Simulation summary

## Al2PAs (R3m), fixed Ga2PAs cell
PET-OMat-S+D3(BJ) (machine-learned potential) results
shear modulus (VRH average): 42.67 GPa
Hill Young's modulus EH: 108.7 GPa
elastic stiffness c11: 145.9 GPa
elastic stiffness c12: 52.05 GPa
elastic stiffness c13: 42.77 GPa
elastic stiffness c33: 154.8 GPa

## Pb2SSe, ultrathin sheet
PBE0@PBE results
remark: doubtful
electron affinity χ: 2.5 eV